r²SCAN ΔSCF on r²SCAN+rVV10 geometries gives an N atom (in F2N; bonded to 2 F, and to N of the surface) of reacted NF3 (split into F2N (on N) and F (on Hf)) on aminated m-HfO2(001) (3.8 μ-NH2 nm⁻², 3.8 μ-OH nm⁻²) (θ = 0.95 nm⁻²) (remark: not checked against measurements; the surface is metastable, as it has a lower form; other products may be lower) an initial-state part of the N 1s shift (relative to N bonded to 3 F in gaseous NF3) of -2.17 eV.